Simulation summary

According to r2SCAN, V$_{4}$AlC$_{3}$ MAX phase in P6$_{3}$/mmc, #194 has a net magnetic moment μ of 0.00 μB per atom.

At the r2SCAN level, Ba$_{6}$N$_{3}$Br$_{2}$F in P$\bar{3}$m1, #164 shows a net magnetic moment μ of 0.00 μB per atom.